First-principles data

orthorhombic Co3Ga2Ge in Cmmm by MACE-MPA-0 (machine-learned potential) => shear modulus (VRH average) 58.82 GPa, VRH-averaged elastic modulus E 159.2 GPa, Hill-averaged Poisson ratio 0.354, polycrystalline longitudinal elastic wave velocity vl 5.359 km/s, aggregate shear-wave velocity VS 2.550 km/s, Debye temperature from elastic constants 374.1 K
tetragonal Zr2Ge in I4/mcm by MACE-MPA-0 (machine-learned potential) => shear modulus (VRH average) 74.23 GPa, VRH-averaged elastic modulus E 183.1 GPa, elastic constant C11 202.7 GPa, elastic constant C12 71.77 GPa, elastic constant C13 73.78 GPa, elastic constant C33 186.8 GPa
orthorhombic AlRuGa in Cmcm by DFT (PBEsol) => shear modulus (VRH average) 116.4 GPa, VRH-averaged elastic modulus E 287.2 GPa, Hill-averaged Poisson ratio 0.234, polycrystalline longitudinal elastic wave velocity vl 6.484 km/s, aggregate shear-wave velocity VS 3.820 km/s, Debye temperature from elastic constants 526.4 K
tetragonal K2NaOI in P4/mmm by SevenNet-l3i5 (machine-learned potential) => shear modulus (VRH average) 12.89 GPa, VRH-averaged elastic modulus E 30.57 GPa, elastic constant C11 33.24 GPa, elastic constant C12 4.31 GPa, elastic constant C13 8.65 GPa, elastic constant C33 37.22 GPa
orthorhombic ordered Ba0.5Sr0.5Zn2 in Immm by PET-OMat-S (machine-learned potential) => shear modulus (VRH average) 12.30 GPa, VRH-averaged elastic modulus E 32.46 GPa, Hill-averaged Poisson ratio 0.319, polycrystalline longitudinal elastic wave velocity vl 3.080 km/s, aggregate shear-wave velocity VS 1.586 km/s, Debye temperature from elastic constants 175.1 K
monoclinic Pb2Ge3 in C2/m by PET-OMAD-S (machine-learned potential) => shear modulus (VRH average) 18.46 GPa, VRH-averaged elastic modulus E 48.53 GPa, Hill-averaged Poisson ratio 0.314, polycrystalline longitudinal elastic wave velocity vl 3.095 km/s, aggregate shear-wave velocity VS 1.611 km/s, Debye temperature from elastic constants 173.7 K
tetragonal Hf2CuIn in P4/mmm by PET-OMat-S (machine-learned potential) => shear modulus (VRH average) 38.65 GPa, VRH-averaged elastic modulus E 103.6 GPa, elastic constant C11 140.8 GPa, elastic constant C12 93.74 GPa, elastic constant C13 89.59 GPa, elastic constant C33 149.8 GPa
orthorhombic Ta2NbN3 in Amm2 by SevenNet-0 (machine-learned potential) => shear modulus (VRH average) 152.1 GPa, VRH-averaged elastic modulus E 395.8 GPa, Hill-averaged Poisson ratio 0.301, polycrystalline longitudinal elastic wave velocity vl 6.539 km/s, aggregate shear-wave velocity VS 3.490 km/s, Debye temperature from elastic constants 521.8 K
monoclinic Ba2SnPbO6 in C2/m by r2SCAN meta-GGA => shear modulus (VRH average) 40.11 GPa, VRH-averaged elastic modulus E 109.5 GPa, highest phonon frequency at q = 0 for the cell used in the calculation 692.1 cm-1, Hill-averaged Poisson ratio 0.365, polycrystalline longitudinal elastic wave velocity vl 4.929 km/s, aggregate shear-wave velocity VS 2.275 km/s
CaZrB4 in P6/mmm by PET-OMat-S (machine-learned potential) => shear modulus (VRH average) 146.1 GPa, VRH-averaged elastic modulus E 338.8 GPa, elastic constant C11 409.4 GPa, elastic constant C12 27.82 GPa, elastic constant C13 78.18 GPa, elastic constant C33 310.3 GPa
half-Heusler NbIrGe by PET-OMAD-S (machine-learned potential) => shear modulus (VRH average) 54.30 GPa, VRH-averaged elastic modulus E 149.6 GPa, elastic constant C11 253.8 GPa, elastic constant C12 178.3 GPa, elastic constant C44 69.26 GPa, Hill-averaged Poisson ratio 0.378
rhombohedral Cd5HgSSe5 in R3 by PET-MAD-S 1.6 (machine-learned potential) => shear modulus (VRH average) 14.34 GPa, VRH-averaged elastic modulus E 39.23 GPa, elastic constant C11 69.83 GPa, elastic constant C12 41.29 GPa, elastic constant C13 35.78 GPa, elastic constant C33 78.39 GPa
monoclinic ZrTaC in P2_1/m by SevenNet-0 (machine-learned potential) (remark: doubtful: the cell is unstable against strain in DFT) => shear modulus (VRH average) 60.07 GPa, VRH-averaged elastic modulus E 164.3 GPa, Hill-averaged Poisson ratio 0.367, polycrystalline longitudinal elastic wave velocity vl 5.285 km/s, aggregate shear-wave velocity VS 2.419 km/s, Debye temperature from elastic constants 326.8 K
cubic In4TeN3 in Pm-3m by PET-OMAD-S (machine-learned potential) => shear modulus (VRH average) 54.43 GPa, VRH-averaged elastic modulus E 136.0 GPa, highest phonon frequency at q = 0 for the cell used in the calculation 311.0 cm-1, Hill-averaged Poisson ratio 0.249, polycrystalline longitudinal elastic wave velocity vl 4.677 km/s, aggregate shear-wave velocity VS 2.702 km/s
triclinic RbSnInBr5Cl in P1 by HSE06 hybrid DFT => shear modulus (VRH average) 3.88 GPa, VRH-averaged elastic modulus E 10.15 GPa, Hill-averaged Poisson ratio 0.307, polycrystalline longitudinal elastic wave velocity vl 1.967 km/s, aggregate shear-wave velocity VS 1.038 km/s, Debye temperature from elastic constants 102.2 K
monoclinic Y2Cu3Ga in Cm by MACE-MPA-0 (machine-learned potential) => shear modulus (VRH average) 27.42 GPa, VRH-averaged elastic modulus E 73.23 GPa, Hill-averaged Poisson ratio 0.335, polycrystalline longitudinal elastic wave velocity vl 4.131 km/s, aggregate shear-wave velocity VS 2.056 km/s, Debye temperature from elastic constants 258.8 K
monoclinic ZnSiGeO5 in C2/c by DFT (PBEsol) => shear modulus (VRH average) 69.82 GPa, VRH-averaged elastic modulus E 186.3 GPa, highest phonon frequency at q = 0 for the cell used in the calculation 898.7 cm-1, Hill-averaged Poisson ratio 0.334, polycrystalline longitudinal elastic wave velocity vl 7.579 km/s, aggregate shear-wave velocity VS 3.780 km/s
tetragonal AgInGeO4 in I-4 by MACE-MPA-0 (machine-learned potential) => shear modulus (VRH average) 16.91 GPa, VRH-averaged elastic modulus E 46.16 GPa, elastic constant C11 80.24 GPa, elastic constant C12 47.30 GPa, elastic constant C13 49.67 GPa, elastic constant C33 63.83 GPa
rhombohedral Zr2Pt2PbSi in R3m by PET-OMat-S (machine-learned potential) => shear modulus (VRH average) 60.41 GPa, VRH-averaged elastic modulus E 157.4 GPa, elastic constant C11 217.0 GPa, elastic constant C12 94.06 GPa, elastic constant C13 89.19 GPa, elastic constant C33 219.1 GPa
tetragonal LaGa6Al in P4/mmm by PET-MAD-S 1.6 (machine-learned potential) => shear modulus (VRH average) 24.91 GPa, VRH-averaged elastic modulus E 67.06 GPa, elastic constant C11 95.80 GPa, elastic constant C12 67.59 GPa, elastic constant C13 50.61 GPa, elastic constant C33 125.5 GPa
LiCuIn2Se4 in I-42m by PBE0-1/3 => shear modulus (VRH average) 20.34 GPa, VRH-averaged elastic modulus E 53.34 GPa, elastic constant C11 65.87 GPa, elastic constant C12 42.98 GPa, elastic constant C13 37.18 GPa, elastic constant C33 59.40 GPa
trigonal ordered Mg0.25Cd0.5Zn0.25O in P3m1 by DFT (PBEsol) => shear modulus (VRH average) 25.22 GPa, VRH-averaged elastic modulus E 70.38 GPa, elastic constant C11 140.8 GPa, elastic constant C12 87.79 GPa, elastic constant C13 94.22 GPa, elastic constant C33 186.9 GPa
cubic YRu in Pm-3m by PET-OMAD-S (machine-learned potential) => shear modulus (VRH average) 37.87 GPa, VRH-averaged elastic modulus E 102.0 GPa, elastic constant C11 177.0 GPa, elastic constant C12 78.23 GPa, elastic constant C44 31.67 GPa, Hill-averaged Poisson ratio 0.347
rhombohedral SrMgInZn in R3m by MACE-MPA-0 (machine-learned potential) => shear modulus (VRH average) 16.49 GPa, VRH-averaged elastic modulus E 40.85 GPa, elastic constant C11 56.35 GPa, elastic constant C12 19.59 GPa, elastic constant C13 13.69 GPa, elastic constant C33 35.68 GPa
cubic Ti6PtAg in Pm-3 by DFT (PBEsol) => shear modulus (VRH average) 58.86 GPa, VRH-averaged elastic modulus E 156.3 GPa, elastic constant C11 259.1 GPa, elastic constant C12 97.77 GPa, elastic constant C44 47.58 GPa, Hill-averaged Poisson ratio 0.328
monoclinic Ba6Bi2SbBr3 in C2/m by SevenNet-0 (machine-learned potential) => shear modulus (VRH average) 15.80 GPa, VRH-averaged elastic modulus E 41.75 GPa, highest phonon frequency at q = 0 for the cell used in the calculation 134.9 cm-1, mixing enthalpy with respect to R-3m Ba2SbBr and R-3m Ba2BiBr -0.016 meV per atom, Hill-averaged Poisson ratio 0.321, polycrystalline longitudinal elastic wave velocity vl 3.385 km/s
hexagonal Ca3NiAl3Si2 in P-62m by MACE-MPA-0 (machine-learned potential) => shear modulus (VRH average) 51.39 GPa, VRH-averaged elastic modulus E 123.7 GPa, elastic constant C11 123.5 GPa, elastic constant C12 38.88 GPa, elastic constant C13 40.31 GPa, elastic constant C33 142.2 GPa
GeSiO4 in Cmmm by r2SCAN meta-GGA => shear modulus (VRH average) 182.4 GPa, VRH-averaged elastic modulus E 450.4 GPa, Hill-averaged Poisson ratio 0.235, polycrystalline longitudinal elastic wave velocity vl 9.934 km/s, aggregate shear-wave velocity VS 5.849 km/s
trigonal TiMoCN in P-3m1 by PET-MAD-S 1.6 (machine-learned potential) => shear modulus (VRH average) 171.1 GPa, VRH-averaged elastic modulus E 418.5 GPa, elastic constant C11 482.4 GPa, elastic constant C12 139.9 GPa, elastic constant C13 122.9 GPa, elastic constant C33 528.7 GPa
tetragonal ordered Ga2SnTe0.5S0.5 in I-4 by PET-MAD-S 1.6 (machine-learned potential) => shear modulus (VRH average) 22.21 GPa, VRH-averaged elastic modulus E 56.62 GPa, highest phonon frequency at q = 0 for the cell used in the calculation 238.7 cm-1, mixing enthalpy with respect to I-42d Ga2SnTe and I-42d Ga2SnS 13.08 meV per atom, Hill-averaged Poisson ratio 0.275, polycrystalline longitudinal elastic wave velocity vl 3.753 km/s
CaRh3Ga2 in P6/mmm by HSE06 hybrid DFT => shear modulus (VRH average) 63.74 GPa, VRH-averaged elastic modulus E 165.5 GPa, elastic constant C11 198.0 GPa, elastic constant C12 69.32 GPa, elastic constant C13 121.3 GPa, elastic constant C33 247.3 GPa
rhombohedral ordered In0.4Al0.6P0.4Sb0.6 in R3m by PET-OMat-S (machine-learned potential) => shear modulus (VRH average) 27.08 GPa, VRH-averaged elastic modulus E 68.95 GPa, elastic constant C11 88.56 GPa, elastic constant C12 31.99 GPa, elastic constant C13 27.64 GPa, elastic constant C33 104.6 GPa